* phenakite-type Be₂GeO₄: r²SCAN high-frequency dielectric constant 2.98
* Li₂GeWO₆ (space group No. 146): PBEsol calculated minimum direct band gap 3.32 eV, calculated E_g (with SOC) 2.84 eV
* Pd₃Se₈ (space group No. 148): r²SCAN, for the best-conducting or the mean polarisation (remark: above a zero of ε1 at 1.16 eV that is too damped to count) energy ħω_pl of the lowest plasma resonance (highest-conductivity or mean polarisation) 20.63 eV
* Mg₄Li₇N₅ (space group No. 166): r²SCAN E_form -0.6 eV/atom